## trigonal Pt5SSe6Te3 in P3m1
r2SCAN+D3(BJ) results
ΔHf: -0.41 eV per atom